C vacancy (V_C) near the SiO2/4H-SiC(1-100) interface, 1.2 Å into the 4H-SiC from interface 2, at a site bonded to 4 Si
functional: HSE06
remark: one site in one model; a metastable level; the carrier is trapped on other atoms nearby; involves a charge that breaks a bond of the interface's own; this method missed its lab check; includes rebonding
ε_vert(-1 → -2) − E_VBM of 4H-SiC: 3.75 eV
ionic relaxation energy in charge state -2 after a vertical transition from charge state -1: 1.12 eV
ε_vert(-2 → -1) − E_VBM of 4H-SiC: 1.96 eV
ionic relaxation energy in charge state -1 after a vertical transition from charge state -2: 0.66 eV
mass-weighted distortion ΔQ (-1/-2): 14.2 amu^½ Å